Simulation summary

Formula	Symmetry	System	Theory	Remark	Result	experiment
face-centered cubic Kr	-	-	HSE06+D3	doubtful	directionally averaged hole effective mass (harmonic mean) 2.783 m_e	-
triclinic C₂₀H₁₇ClN₂O₄	P1, triclinic	-	HSE06+D3(BJ)	doubtful	directionally averaged hole effective mass (harmonic mean) 6.431 m_e	-
Cd2InSbO6	R3	+2.25% uniaxial strain along [0001]	DFT-PBEsol	doubtful: two programs disagree under PBEsol	directionally averaged hole effective mass (harmonic mean) 1.986 m_e	-
C4H11NO2S	Pmn21	+1.12% shear strain between [100] and [001]	rVV10	-	directionally averaged hole effective mass (harmonic mean) 1.432 m_e; energy relative to the unstrained structure 0.055 meV/atom; shearing stress 0.182 GPa	-
monoclinic Li₂ZnSiO₄	C2/m, monoclinic	-	DFT-PBEsol	-	directionally averaged hole effective mass (harmonic mean) 1.270 m_e	-
Al3Ga3S6TeSe2	Cm	+2% biaxial strain in the (001) plane	DFT (r2SCAN)	-	directionally averaged hole effective mass (harmonic mean) 0.836 m_e; energy relative to the unstrained structure 4.529 meV/atom; ⟨σ_∥⟩ (tension positive) 1.567 GPa	-
monoclinic C₄H₉NO₄Se	Pc, monoclinic	+1.6% biaxial strain in the (001) plane	rVV10	-	directionally averaged hole effective mass (harmonic mean) 2.417 m_e; energy relative to the unstrained structure 0.349 meV/atom; ⟨σ_∥⟩ (tension positive) 0.379 GPa	-
monoclinic AuCl₃	P2₁/c, monoclinic	-1% biaxial strain in the (001) plane	r2SCAN+D3(BJ)	-	directionally averaged hole effective mass (harmonic mean) 1.778 m_e; energy relative to the unstrained structure 0.441 meV/atom; ⟨σ_∥⟩ (tension positive) -0.157 GPa	-
triclinic C₃I₆	P1̄, triclinic	-	rVV10	-	directionally averaged hole effective mass (harmonic mean) 1.068 m_e	-
Pb4SnSe3Te2	I4mm	-	TASK	-	directionally averaged hole effective mass (harmonic mean) 0.178 m_e	-
tetragonal NaPb₂F₅	I4/mmm, tetragonal	-	r2SCAN+rVV10	-	directionally averaged hole effective mass (harmonic mean) 2.141 m_e	-
tetragonal BeNa₂GeO₄	I4̄, tetragonal	-	DFT-PBEsol	-	directionally averaged hole effective mass (harmonic mean) 2.044 m_e	-
rhombohedral BaSrScBiO₆	R3, rhombohedral	-	DFT (LDA)	-	directionally averaged hole effective mass (harmonic mean) 2.674 m_e	-
monoclinic C₆H₄N₂O₄	P2₁/c, monoclinic	at 1.5 GPa	HSE06+D3	doubtful	directionally averaged hole effective mass (harmonic mean) 2.863 m_e	-
tetragonal B₂PN	I4̄2d, tetragonal	-	PBEsol+D3(BJ)	-	directionally averaged hole effective mass (harmonic mean) 0.730 m_e	-
chalcopyrite ZnSiP2	I-42d	+1.6% biaxial strain in the (001) plane, other dimensions held	TASK	-	directionally averaged hole effective mass (harmonic mean) 0.306 m_e	unstrained ZnSiP2 (I-42d): hole mass = 0.4 m_e
trigonal GaAlAs₂	P3m1, trigonal	on the lattice of GaAlP2	DFT (LDA)	-	directionally averaged hole effective mass (harmonic mean) 0.228 m_e	-
SnSiO3	Cmcm	-	vdW-DF	doubtful: it relaxed to a cell whose proportions differ from the given one's by over 8%	directionally averaged hole effective mass (harmonic mean) 0.294 m_e	-
monoclinic CaNbVO₆	Cm, monoclinic	+4.5% shear strain between [010] and [100]	TASK	doubtful	directionally averaged hole effective mass (harmonic mean) 3.877 m_e	-
monoclinic GeSi₇	Cm, monoclinic	+0.8% biaxial strain in the (010) plane	GFN1-xTB (tight binding)	-	directionally averaged hole effective mass (harmonic mean) 0.286 m_e; energy relative to the unstrained structure 1.444 meV/atom; ⟨σ_∥⟩ (tension positive) 1.291 GPa	-
orthorhombic CaF₂	Pnma, orthorhombic	-	DFT-PBEsol	-	directionally averaged hole effective mass (harmonic mean) 2.153 m_e; modulus of rigidity (Hill average) 32.61 GPa; Young's modulus (Voigt–Reuss–Hill average) 86.10 GPa; Poisson's ratio from the Hill-averaged bulk and shear moduli 0.320; polycrystalline longitudinal elastic wave velocity v_l 5.905 km s⁻¹; v_t (polycrystal) 3.036 km s⁻¹	CaF2 (Fm-3m): Young's modulus = 96 GPa, longitudinal speed of sound = 6800 m/s; CaF2 (fluorite, Fm-3m): shear modulus = 44.4 GPa, Poisson's ratio = 0.29, transverse speed of sound = 3.62 km/s
rhombohedral KLa₂NbO₆	R3, rhombohedral	-	DFT-PBEsol	doubtful	directionally averaged hole effective mass (harmonic mean) 2.707 m_e	-
orthorhombic BaCu₂TiS₄	I222, orthorhombic	at 4.5 GPa	N12	-	directionally averaged hole effective mass (harmonic mean) 0.330 m_e	-
monoclinic S	P2₁/c, monoclinic	at 8 GPa	r2SCAN+D3(BJ)	-	directionally averaged hole effective mass (harmonic mean) 0.950 m_e	-